DFT results

Q: What does transition-state theory on HSE06-D3(BJ)//r2SCAN+rVV10 give for the ligand transfer F* + HCOOH → HCOO* + HF, which hands HCOO to a top Al atom (originally bonded to 5 F) on α-AlF3(01-12) (CN = 5 site) (cell area 1.92 nm²) (remark: r2SCAN+rVV10 missed its lab check on barriers; a lower path may exist)?
A: The base-10 logarithm of the forward rate constant in s⁻¹ at 150 °C, with the adsorbed state as the initial state is -8.0, the base-10 logarithm of the forward rate constant in s⁻¹ at 250 °C, with the adsorbed state as the initial state is -4.1 and the base-10 logarithm of the forward rate constant in s⁻¹ at 350 °C, with the adsorbed state as the initial state is -1.4.

Task: estimate the transition-state theory on r2SCAN+rVV10 result for the reaction Si2H6(g) → SiH3* + SiH3* (dissociative adsorption; SiH3 goes to the Si atom and SiH3 to the Ge atom) at the two atoms of one dimer (bare Si and bare Ge) on strained Si0.5Ge0.5(001)-(2×1):H, lattice-matched in plane to Si (−2.0%), with the reaction site excluded from the H coverage (surface supercell of 2.36 nm²) (remark: this method missed its lab check on barriers; one random arrangement of the alloy).
Answer: base-10 logarithm of the rate constant (s⁻¹) at 800 °C, with the adsorbed state as the initial state 9.3 and base-10 logarithm of the rate constant (s⁻¹) at 1000 °C, with the adsorbed state as the initial state 9.8

Q: What does transition-state theory on HSE06-D3(BJ)//r2SCAN+rVV10 with a ωB97M-V cluster correction give for the etch step (*O)4Si + HF(g) + HF(g) → (*O)3SiF + *OH + HF(g) (HF breaking the Si-O back bond, with a second HF as the proton's relay) on bare α-quartz SiO2(0001), closed by siloxane bridges (in-plane cell area of 1.44 nm²) (remark: r2SCAN+rVV10 missed its lab check on barriers; a higher saddle may lie on the way; a lower path may exist)?
A: The log10 of the forward rate constant (s⁻¹) at 25 °C, starting from the adsorbed reactant is -39.8, the log10 of the forward rate constant (s⁻¹) at 250 °C, starting from the adsorbed reactant is -18.3 and the log10 of the forward rate constant (s⁻¹) at 600 °C, starting from the adsorbed reactant is -7.0.

Q: What does transition-state theory on RPBE//r2SCAN+rVV10 give for the reaction GaH(g) + NH2* → NH(GaH2)* (insertion in a surface bond) at a surface In atom on otherwise hydrogen-covered InN(0001) surface (three out of four top-layer atoms carry H, as does an In next to the site, 1.30 nm² simulation cell) (remark: not checked against measurements; a lower path may exist; the surface rearranged as it relaxed)?
A: The base-10 logarithm of the rate constant (s⁻¹) at 400 °C, with the adsorbed state as the initial state is -4.5, the base-10 logarithm of the rate constant (s⁻¹) at 550 °C, with the adsorbed state as the initial state is -1.2 and the base-10 logarithm of the rate constant (s⁻¹) at 700 °C, with the adsorbed state as the initial state is 1.1.

Q: What does transition-state theory on ωB97M-V//r2SCAN+rVV10 give for the ligand transfer F* + Si(CH3)4 → CH3* + SiF(CH3)3, which hands CH3 to a top Al atom (originally bonded to 3 O and 3 F) on fluorine-passivated α-Al2O3(0001) with 15.3 fluorine atoms per nm² (cell area 1.37 nm²) (remark: r2SCAN+rVV10 missed its lab check on barriers; a surface atom is also pulled from its site)?
A: The base-10 logarithm of the forward rate constant in s⁻¹ at 150 °C, with the adsorbed state as the initial state is -25.7, the base-10 logarithm of the forward rate constant in s⁻¹ at 250 °C, with the adsorbed state as the initial state is -18.2 and the base-10 logarithm of the forward rate constant in s⁻¹ at 350 °C, with the adsorbed state as the initial state is -13.1.

Task: estimate the transition-state theory on r2SCAN+rVV10 result for the ligand transfer O* + SF4 → O-SF3* + F*, which hands F to a top In atom (originally bonded to 5 O) on clean In2O3(111), bixbyite (D5_3) structure (cell area 1.78 nm²) (remark: not checked against measurements; a lower path may exist; the ligand ends on another atom).
Answer: base-10 logarithm of the forward rate constant in s⁻¹ at 150 °C, with the adsorbed state as the initial state 11.2, base-10 logarithm of the forward rate constant in s⁻¹ at 250 °C, with the adsorbed state as the initial state 11.4 and base-10 logarithm of the forward rate constant in s⁻¹ at 350 °C, with the adsorbed state as the initial state 11.5

Q: What does transition-state theory on r2SCAN+rVV10 give for the reaction SiH3Cl(g) → SiH2Cl* + H* (dissociative adsorption) at neighbouring atoms of two dimers in one row (bare Si and bare Si) on bare Si(001)-2×1 surface (surface supercell of 2.36 nm²) (remark: this method missed its lab check on barriers; the path was followed in a higher electronic state)?
A: The base-10 logarithm of the rate constant (s⁻¹) at 800 °C, with the adsorbed state as the initial state is 11.0 and the base-10 logarithm of the rate constant (s⁻¹) at 1000 °C, with the adsorbed state as the initial state is 11.3.

Q: What does transition-state theory on rev-vdW-DF2//r2SCAN+rVV10 give for the reaction OH* + aniline → NHPh* + H2O (surface group's replacement) on hydroxylated MgO(111) with 13.1 bridging OH per nm² (surface supercell of 0.91 nm²) (remark: not checked against measurements; a lower path may exist; the product isn't quite the equation's)?
A: The base-10 logarithm of the rate constant (s⁻¹) at 100 °C, with the adsorbed state as the initial state is -19.1, the base-10 logarithm of the rate constant (s⁻¹) at 200 °C, with the adsorbed state as the initial state is -12.5, the base-10 logarithm of the rate constant (s⁻¹) at 300 °C, with the adsorbed state as the initial state is -8.1 and the base-10 logarithm of the rate constant (s⁻¹) at 400 °C, with the adsorbed state as the initial state is -5.1.